{"compound": "Co2Ti3VP6O24", "space_group": "R3, rhombohedral", "method": "r2SCAN+U", "theoretical density [g/cc]": 3.35, "energy relative to competing phases [meV per atom]": 16}
{"compound": "BiBaAs2", "space_group": "C2/m, monoclinic", "method": "r²SCAN", "theoretical density [g/cc]": 6.57, "energy relative to competing phases [meV per atom]": 33, "crystal binding energy relative to isolated atoms [eV atom⁻¹]": 3.21, "N(EF) [per eV per atom]": 0.10}
{"compound": "Ti3Sb4", "space_group": "C2/m", "method": "r2SCAN+rVV10", "theoretical density [g/cc]": 6.32, "crystal binding energy relative to isolated atoms [eV atom⁻¹]": 4.13, "N(EF) [per eV per atom]": 0.542}
{"compound": "AgZnAlO3", "space_group": "R3m", "method": "r²SCAN", "theoretical density [g/cc]": 6.08, "energy relative to competing phases [meV per atom]": 61, "crystal binding energy relative to isolated atoms [eV atom⁻¹]": 4.68}
{"compound": "HfInZnN3", "space_group": "P21, monoclinic", "method": "r2SCAN+rVV10", "theoretical density [g/cc]": 7.93, "energy relative to competing phases [meV per atom]": 68, "crystal binding energy relative to isolated atoms [eV atom⁻¹]": 5.04}
{"compound": "HfCa4As4", "space_group": "C2/m, monoclinic", "method": "r²SCAN", "theoretical density [g/cc]": 4.54, "energy relative to competing phases [meV per atom]": 110, "crystal binding energy relative to isolated atoms [eV atom⁻¹]": 4.17, "N(EF) [per eV per atom]": 0.02}
{"compound": "Ta6IrNi11Te12", "space_group": "Cm, monoclinic", "method": "r2SCAN+rVV10", "theoretical density [g/cc]": 9.59, "N(EF) [per eV per atom]": 0.45}
{"compound": "Fe7Rh4Ga", "space_group": "P-3m1", "method": "r²SCAN", "theoretical density [g/cc]": 9.40, "energy relative to competing phases [meV per atom]": 0, "crystal binding energy relative to isolated atoms [eV atom⁻¹]": 5.06, "N(EF) [per eV per atom]": 0.32}
{"compound": "MoTiC2", "space_group": "P63/mmc, hexagonal", "method": "PBEsol", "theoretical density [g/cc]": 6.77, "N(EF) [per eV per atom]": 0.10}
{"compound": "Ga3Se4", "space_group": "P2/m, monoclinic", "method": "r2SCAN+rVV10", "theoretical density [g/cc]": 4.90, "energy relative to competing phases [meV per atom]": 29, "crystal binding energy relative to isolated atoms [eV atom⁻¹]": 3.50}
{"compound": "PNTe", "space_group": "Cmcm, orthorhombic", "method": "r2SCAN+rVV10", "theoretical density [g/cc]": 3.90, "energy relative to competing phases [meV per atom]": 322, "crystal binding energy relative to isolated atoms [eV atom⁻¹]": 3.54}
{"compound": "Al3NiSiN5", "space_group": "Pmna, orthorhombic", "method": "r²SCAN", "theoretical density [g/cc]": 3.92, "energy relative to competing phases [meV per atom]": 63, "crystal binding energy relative to isolated atoms [eV atom⁻¹]": 5.62}
{"compound": "Cu3VP2", "space_group": "P4/nmm, tetragonal", "method": "r2SCAN+rVV10", "theoretical density [g/cc]": 6.19, "energy relative to competing phases [meV per atom]": 155, "crystal binding energy relative to isolated atoms [eV atom⁻¹]": 4.29, "N(EF) [per eV per atom]": 0.50}
{"compound": "Ag2Fe2ZrO5", "space_group": "P63/mmc", "method": "r2SCAN+U", "theoretical density [g/cc]": 6.34, "energy relative to competing phases [meV per atom]": 397, "N(EF) [per eV per atom]": 0.34}
{"compound": "manganese(II) orthosilicate (Mn2SiO4)", "space_group": "Pnma, orthorhombic", "method": "r²SCAN", "theoretical density [g/cc]": 4.17, "energy relative to competing phases [meV per atom]": -12, "crystal binding energy relative to isolated atoms [eV atom⁻¹]": 5.63, "expt.": "density 4.05 g/cm³"}
{"compound": "MoSnBaO6", "space_group": "P-1, triclinic", "method": "r²SCAN", "theoretical density [g/cc]": 5.56, "energy relative to competing phases [meV per atom]": 72, "crystal binding energy relative to isolated atoms [eV atom⁻¹]": 5.50}
{"compound": "FeMnF6", "space_group": "P1, triclinic", "method": "r2SCAN+U", "theoretical density [g/cc]": 3.68, "energy relative to competing phases [meV per atom]": 9}
{"compound": "Tl3MnO6", "space_group": "Ibca", "method": "r2SCAN+U+rVV10", "theoretical density [g/cc]": 9.33, "energy relative to competing phases [meV per atom]": 51, "N(EF) [per eV per atom]": 0.01}
{"compound": "CuIn3Si2", "space_group": "Pmc21", "system": "no spin", "method": "r²SCAN", "theoretical density [g/cc]": 5.80, "crystal binding energy relative to isolated atoms [eV atom⁻¹]": 3.38, "N(EF) [per eV per atom]": 0.291}
{"compound": "gallium(III) nitride (GaN)", "space_group": "P42/mnm, tetragonal", "method": "r²SCAN", "theoretical density [g/cc]": 5.84, "crystal binding energy relative to isolated atoms [eV atom⁻¹]": 4.41, "expt.": "GaN (P63mc): density 6.1 g/cm³ (298 K); GaN (wurtzite, P63mc): cohesive energy 4.53 eV per atom"}
{"compound": "Fe2Co5Ga", "space_group": "P4/mmm", "method": "PBEsol", "theoretical density [g/cc]": 9.01, "energy relative to competing phases [meV per atom]": 46, "N(EF) [per eV per atom]": 0.93}
{"compound": "U2BaO6", "space_group": "Fm-3m, cubic", "method": "r2SCAN+U", "theoretical density [g/cc]": 7.41}
{"compound": "In5Ir2Co8Ti5", "space_group": "I4/m, tetragonal", "method": "r²SCAN", "theoretical density [g/cc]": 9.59, "energy relative to competing phases [meV per atom]": 11, "crystal binding energy relative to isolated atoms [eV atom⁻¹]": 4.73, "N(EF) [per eV per atom]": 0.32}
{"compound": "AlBiSe2F4", "space_group": "P3, trigonal", "method": "r2SCAN+rVV10", "theoretical density [g/cc]": 5.15, "energy relative to competing phases [meV per atom]": 96, "crystal binding energy relative to isolated atoms [eV atom⁻¹]": 4.30}